{"formula": "stack of orthorhombic Hf0.5Zr0.5O2 between TiN(111) electrodes with 5.6 more O per nm²", "xc": "r²SCAN", "remark": "one small model of the interface", "Bader electrons gained by the electrode per unit interface area [per nm²]": -9.83}
{"formula": "surface step TiBr4* + H* → TiBr3* + HBr* on the N/Ti-terminated (100) face of TiN", "xc": "harmonic transition-state theory on optB88-vdW//rev-vdW-DF2", "remark": "the same calculation in rev-vdW-DF2 missed its lab check on barriers; freeing the products takes more than this barrier; only an estimate, as no saddle converged; a reactant or product has no intact minimum", "log10 of the forward rate constant in s⁻¹ at 200 °C, per site at unit coverages": -7.5, "log10 of the forward rate constant in s⁻¹ at 300 °C, per site at unit coverages": -3.7, "log10 of the forward rate constant in s⁻¹ at 400 °C, per site at unit coverages": -1.1}
{"formula": "5L-MoS2 in the AbA BcB AbA CaC AcA configuration", "case": "anion positions in capital letters, lowest atomic plane first", "xc": "LDA", "remark": "not checked against measurements", "valence band edge Ev relative to the vacuum above the top surface [eV]": -5.312, "conduction band edge with respect to the vacuum level above the slab [eV]": -4.559}
{"formula": "the aqueous equilibrium [HfCl2(H2O)5]²⁺ + Cl⁻ ⇌ [HfCl3(H2O)5]⁺", "xc": "ωB97M-V/SMD//B3LYP-D4 with no outer waters", "remark": "this method missed its lab check; the method's mean absolute error on like measurements is 8.1 log units", "common logarithm of the equilibrium binding constant at 25 °C": 7.2, "standard reaction Gibbs energy at 25 °C [kJ mol⁻¹]": -41.1}
{"formula": "Si(100)-(2×1), with one F on each dimer atom", "case": "Hf atom (in Cl3Hf; bonded to 3 Cl, and to 3 F of the surface) of reacted HfCl4 (split into Cl3FHf (with F from the slab, on F) and Cl (on Si)), coverage 0.85 per nm²", "xc": "HSE06 ΔSCF on r2SCAN+rVV10 geometries", "remark": "not checked against measurements; other products may be lower; less sure for a transition metal in a compound", "Hf 4f7/2 BE shift from Hf with 4 bonded Cl neighbors in HfCl4 vapor [eV]": -0.82}
{"formula": "amorphous SiO2 surface with Si-CH3 species at an areal density of 4.1 nm⁻²", "case": "O atom (in C11H20O2; bonded to C, and to Si of the surface; accepting an H bond from O) of reacted 2,2,6,6-tetramethyl-3,5-heptanedione (enol) (turned into C12H23O2 (with CH3 from the slab, on Si)), coverage = 0.34/nm2", "xc": "r2SCAN+rVV10", "remark": "one small patch, and a learned potential made the glass; other products may be lower", "internuclear distance of the oxygen-carbon bond [Å]": 1.45, "O–Si(surf) bond length [Å]": 1.61, "accepted H-bond length (H···acceptor, O donor) [Å]": 1.75, "vertical offset Δz from the highest non-H atom of the pre-adsorption surface [Å]": -0.7}
{"formula": "gaseous diethyl ether (Et2O)", "case": "C atom (bonded to 2 H, O and C; one of 2 alike), isolated gas-phase molecule", "xc": "HSE06 ΔSCF on r2SCAN+rVV10 geometries", "carbon 1s ionisation energy referred to the vacuum level and calibrated against one measured line [eV]": 292.03, "C 1s BE shift from C with 4 bonded H neighbors in CH4 vapor [eV]": 1.19}
{"formula": "amorphous-phase Ti35Al15N50", "case": "without spin polarization, covalent radii sum plus 0.45 Å tolerance for neighbours", "xc": "r²SCAN", "remark": "a learned potential made the glass", "partial coordination number of N around Ti": 5.02, "mean number of Ti nearest neighbors per Ti atom": 7.33}
{"formula": "*N(CH3)2 → *CH3NCH2 + *H on the Co/Si-terminated CoSi(100) facet", "xc": "harmonic transition-state theory on RPBE//rev-vdW-DF2", "log10 k_fwd (s⁻¹) at 200 °C": 4.3, "log10 k_fwd (s⁻¹) at 300 °C": 5.8, "log10 k_fwd (s⁻¹) at 400 °C": 6.9, "lg(k_rev/s⁻¹) at 300 °C, site-normalised, unit coverages": 8.3}
{"formula": "hydroxylated m-HfO2(-111) with 2.3 terminal and 2.3 bridging OH groups per nm²", "case": "band of the bend of OH bonded to two Hf (the 2nd highest in wavenumber of 5 such; 2 modes per cell) at the reacting site after the step O-H* + HfI4 → O-HfI3* + HI, 1.3 nm² supercell", "xc": "r2SCAN+rVV10", "remark": "such values missed their lab check in r2SCAN+rVV10; the product may have lower forms", "ν̃_harm of the band's lowest-wavenumber component [cm⁻¹]": 972, "ω_harm (highest mode of the band) [cm⁻¹]": 988, "harmonic frequency (E ⊥ surface) [cm⁻¹]": 984, "harmonic frequency for in-plane polarization [cm⁻¹]": 978}
{"formula": "amorphous In-Zn oxide (In:Zn = 1:2)", "case": "O atom (of a hydroxyl; neighbours Zn at 2.04 Å (which has 4 O), In at 2.17 Å (4 O), In at 2.35 Å (6 O); H at 1.004 Å; 1.0 Å from the defect) at an O vacancy holding two H (charge +2; as one H on metal and a hydroxyl; the missing O was bonded to 2 In and 2 Zn; nearest metals Zn at 2.0 Å, In at 2.1 Å, In at 2.6 Å, Zn at 3.0 Å and Zn at 3.0 Å)", "xc": "LAK on r2SCAN geometries", "remark": "such values missed their lab check; a learned potential made the glass; the sign means little, as η is near 1", "¹⁷O NMR quadrupolar coupling parameter C_Q [MHz]": -4.56, "EFG asymmetry parameter η": 0.88}
{"formula": "one Ag atom on free-standing pristine monolayer h-BN, at 6% biaxial tension", "case": "where it lands", "xc": "r2SCAN+rVV10", "Bader charge of Ag [e]": 0.01, "atomic moment of silver by Hirshfeld analysis [μ_B]": 0.82, "total magnetisation [μ_B]": 1, "nearest-neighbour Ag–B distance [Å]": 2.56}
{"formula": "HF-modified α-Al2O3(0001) (0.7 molecules/nm² adsorbed on the bare surface)", "case": "surface unit cell of 1.37 nm²", "xc": "HSE06//r2SCAN+rVV10", "valence band edge of the slab, referenced to the vacuum level [eV]": -7.82, "conduction band minimum of the slab relative to vacuum [eV]": -1.75}
{"formula": "dissociative electron capture by AuBr yielding Au⁻ + Br in the gas phase", "xc": "ωB97M-V//ωB97X-D3(BJ)", "remark": "not checked against measurements; unsure, as CCSD(T) disagrees; includes a large, rough spin-orbit shift", "thermodynamic energy threshold E_thr at 0 K [eV]": 0.68}
{"formula": "gaseous CF2=C=CF2", "case": "name: tetrafluoroallene", "xc": "ωB97M-V//ωB97X-D3(BJ)", "VIE [eV]": 10.92, "IP_ad [eV]": 10.08, "electron affinity (adiabatic) [eV]": 0.57}
{"formula": "antipolar Pbca phase of Hf0.5Zr0.5O2 with 6.25% of the cations replaced by La, another 3.12% by Si and 1.56% of the O atoms removed for charge compensation", "case": "unstressed, disorder represented by a single Zr15Hf14La2SiO63 quasirandom cell", "xc": "r2SCAN+rVV10", "Bader charge of La (average) [e]": 2.14, "Bader charge of Hf (average) [e]": 2.72, "Bader charge of Zr (average) [e]": 2.69, "Bader charge of Si (average) [e]": 3.28, "Bader charge of O (average) [e]": -1.36}
{"formula": "wurtzite gallium nitride", "case": "V(N) center, global-minimum configuration found for each charge state", "xc": "HSE", "remark": "not checked against measurements", "(+3/+1) charge transition level above the VBM at -1.5% hydrostatic volume change [eV]": 0.249, "(+3/+1) charge transition level above the VBM at +1.5% hydrostatic volume change [eV]": 0.490, "CTL (+3/+1) referenced to the valence band edge, -2% in-plane biaxial strain on (001) [eV]": 0.029, "CTL (+3/+1) referenced to the valence band edge, +2% in-plane biaxial strain on (001) [eV]": 0.559, "ε(+3/+1) − E_VBM for the lowest-energy orientation under [100] uniaxial stress at -1% strain [eV]": 0.279, "ε(+3/+1) − E_VBM for the lowest-energy orientation under [100] uniaxial stress at +1% strain [eV]": 0.393}
{"formula": "monoclinic IGZO", "sg": "P2/m, no. 10", "case": "F(O)-Li(Zn) associate, Ga and Zn ordered in rows, charge +2, spin 1, on the O site with 3 In and 1 Zn at a mean 2.12 Å, about C1 symmetry, nucleus: F with 1 Li at 2.04 Å and 3 In at 2.29 to 2.33 Å, part of the defect, 2.79 Å from the atom with the most spin", "xc": "r2SCAN on HSE06 geometries", "remark": "in a test radical the isotropic part was over 25% off the all-electron value", "isotropic part of the fluorine-19 hyperfine coupling [MHz]": -1.83, "anisotropic hf coupling A_aniso of ¹⁹F (A∥ = A_iso + 2A_aniso) [MHz]": -5.10}
{"formula": "reaction Ni(CH2CHCH2)(Cp)* → Ni(cyclo[CCHCHCHCH])(CH2CHCH2)* + H* on Al/Ni-terminated NiAl(110) precovered with 12.8 Al per nm²", "case": "0.94 nm² surface supercell", "xc": "r2SCAN+rVV10//rev-vdW-DF2", "remark": "the same calculation in rev-vdW-DF2 missed its lab check on clean surfaces' barriers", "intrinsic activation energy of the surface step, from the adsorbed reactant [eV]": 1.15, "apparent activation barrier, referenced to the gas-phase reactant [eV]": 0.37}
{"formula": "formation of SiF(OCH3)(OSiH3)2 and SiH3(OH) from Si(OCH3)(OSiH3)3 and HF in aqueous solution", "case": "undissociated species, c = 1 mol/L, pure H2O as implicit solvent only", "xc": "ωB97M-V/SMD//B3LYP-D4", "remark": "checked against only a few measurements; the continuum hydrates HF too weakly", "ΔrG(25 °C) [kJ mol⁻¹]": -27.8, "electronic energy change of the reaction [kJ mol⁻¹]": -19.4}
{"formula": "hexagonal molybdenum phosphide", "sg": "P-6m2, no. 187", "case": "Co(P) center, chemical-potential range limited by precipitation of the pure elements or by vacancies forming spontaneously, without other compounds as competing phases", "xc": "r²SCAN", "remark": "not checked against measurements", "Co impurity formation energy in the Mo-rich limit, referenced to bulk Co [eV]": 1.83, "Co impurity formation energy in the P-rich limit, referenced to bulk Co [eV]": 3.24}
{"formula": "4H-SiC", "sg": "P63mc", "case": "Pb on C's site, 4H polytype, hexagonal (h) C site, neutral, averaged over directions", "xc": "r2SCAN + T-matrix and Boltzmann transport", "remark": "this method missed its lab check; rough, as it's largely extrapolated to long waves", "kL (300 K, defect conc. 1e21 cm⁻³) [W/m·K]": 31.9}
{"formula": "hexagonal ruthenium", "sg": "P63/mmc, no. 194", "case": "free-standing 1.17 nm thick (10-10) film, 10 atomic layers thick, both Ru surface layers 0.78 Å above the subsurface layer as cut, current in the [1-210] direction at 300 K", "xc": "r²SCAN", "remark": "not checked against measurements; magnetic here, unlike the bulk, perhaps spuriously; functionals differ widely on its moments", "width-normalised ballistic conductance for a chemical potential shift of -0.2 eV [G₀/nm]": 19.9, "width-normalised ballistic conductance for a chemical potential shift of -0.1 eV [G₀/nm]": 20.6, "width-normalised ballistic conductance for a chemical potential shift of +0.1 eV [G₀/nm]": 20.7, "width-normalised ballistic conductance for a chemical potential shift of +0.2 eV [G₀/nm]": 20.3}
{"formula": "SiCl2I on Si-terminated Mo3Si(110)", "xc": "rev-vdW-DF2", "minimum adsorbate–surface Cl–Mo distance [Å]": 2.74, "minimum adsorbate–surface Si–Mo distance [Å]": 2.45, "shortest bond from adsorbate Si to surface Si [Å]": 2.91, "minimum adsorbate–surface I–Mo distance [Å]": 3.00, "d_max(Cl-Si) within the adsorbate [Å]": 2.23, "silicon–iodine bond length in the adsorbate [Å]": 2.72}
{"formula": "Ge–H cleavage reaction of GeH3-H with OH⁻ in water", "case": "3 extra explicit H2O, [etchant] = 1 M, associative pathway", "xc": "ωB97M-V/C-PCM//B3LYP-D4", "remark": "this method missed its lab check; the change with temperature is unreliable; rough, as its top isn't a saddle; ωB97M-V's barriers for Ge and SiGe are far above those from measured etch rates", "per-bond log10 TST rate (rate in s⁻¹) for 1 M etchant at T = 80 °C": -5.5}
{"formula": "uncovered (111) face of copper", "case": "surface Cu atom (bonded to 9 Cu, and to O of the adsorbate; 0.1 Å above the adsorbate-free surface's top heavy atom) beside intact adsorbed ethylene glycol, coverage = 1.14/nm2", "xc": "r2SCAN+rVV10", "lower end of the Cu–Cu bond-length range [Å]": 2.54, "maximum bond distance r_max(Cu–Cu) [Å]": 2.57, "bond length between surface Cu and adsorbate O [Å]": 2.14}
{"formula": "an isolated pair of neutral Mn and Rb atoms", "case": "lowest electronic state found, relative to the separate atoms", "xc": "scalar-relativistic PBE0", "remark": "not checked against measurements", "interaction potential at an internuclear distance of 0.6 Å [eV]": 867.2, "interaction potential at an internuclear distance of 0.7 Å [eV]": 514.1, "interaction potential at an internuclear distance of 0.8 Å [eV]": 307.6, "interaction potential at an internuclear distance of 0.9 Å [eV]": 186.4, "interaction potential at an internuclear distance of 1 Å [eV]": 118.6, "interaction potential at an internuclear distance of 1.1 Å [eV]": 76.37}
{"formula": "MoSi2 thermal ALD with alternating MoO2Cl2 and SiH3Cl pulses, MoO2Cl2 first, on Si-terminated tetragonal MoSi2(112)", "case": "doses: 10 Pa for 2 s then 100 Pa for 10 s, with 5 s purges", "xc": "a mean-field microkinetic model on rev-vdW-DF2 (worse than guessing on published processes)", "remark": "this model missed its lab check; some by-products' volatility is assumed; saturation is unsure, as dense layers rebuild the surface; no growth of MoSi2, with solid SiO2 favoured; that may be false, as this functional puts deposition too far uphill", "net growth per cycle (GPC) of Mo at 400 °C [atoms/nm²]": 0.00, "net growth per cycle (GPC) of Si at 400 °C [atoms/nm²]": 0.00}
{"formula": "gas-phase dissociation Rh(acac)(CO) → Rh(CO) + acac", "case": "acac: acetylacetonato", "xc": "PBE0-D3(BJ)//ωB97X-D3(BJ)", "remark": "not checked against measurements", "D_0 [eV]": 3.42}
{"formula": "a-In–Ga–Zn–O with cation ratio In:Ga:Zn = 4:1:1", "case": "In atom (bonded to 4 O; 3.55 Å from the defect) at interstitial H (charge -1; as H on metal; nearest metals In at 1.8 Å, In at 2.0 Å, In at 2.4 Å, In at 3.2 Å and In at 3.6 Å)", "xc": "LAK on r2SCAN geometries", "remark": "such values missed their lab check, which had only other elements; a learned potential made the glass; the structure isn't a minimum in HSE06; usually not the lowest form at this charge; includes a lasting rearrangement of the glass", "¹¹⁵In nuclear quadrupole coupling constant (C_Q) [MHz]": -259}
{"formula": "monoclinic β-Ga2O3 (C2/m) with 2.5% of the Ga atoms replaced by Ti (9.5×10²⁰ cm⁻³)", "case": "ordered neutral dopants, site CN = 6 (O neighbors), undoped-host lattice (r2SCAN), w/o SOC", "xc": "r²SCAN", "remark": "the same calculation in HSE06 missed its lab check; dopant states pin the Fermi level, so the carrier count is an estimate", "rigid-band optical effective mass of the undoped host along the a axis at the same electron density [m_e]": 0.312, "rigid-band optical effective mass of the undoped host along the b axis at the same electron density [m_e]": 0.312, "electron optical effective mass perpendicular to both a and b from the rigid bands of the pristine host at equal carrier density [m_e]": 0.300}
{"formula": "zinc-blende-type AlN alloyed with Zn and Ti at cation fractions of 12.5% and 12.5%, respectively", "case": "unstressed, disorder represented by a single Al36Zn6Ti6N48 quasirandom cell", "xc": "HSE06 on r2SCAN+rVV10 geometries", "remark": "not checked against measurements", "valence band offset relative to the wurtzite phase (anion-aligned) [eV]": -0.27, "conduction band edge position relative to the wurtzite conduction band edge, aligned at the anions [eV]": 0.17}